{"formula": "orthorhombic LaThBeSi₃", "sg": "Imm2", "xc": "DFT-r2SCAN", "resistivity at 300 K [μΩ cm]": 19.0}
{"formula": "chalcopyrite ZnSiAs₂", "xc": "DFT-HSE06", "computed least direct gap [eV]": 1.77, "experiment": "smallest direct gap 2.12 eV (300 K, reflectance spectra)"}